Computed values

With DFT (PBEsol), we obtain for Nb_3 cluster on Si(111):H with each top-layer Si atom bonded to one H (lowest-energy configuration found, surface reaction allowed) (remark: the same calculation in r2SCAN+rVV10 missed its lab check; it reacts with the surface, and a lower structure may well be missing) a binding energy per atom relative to isolated adatoms (positive = bound) of 1.18 eV.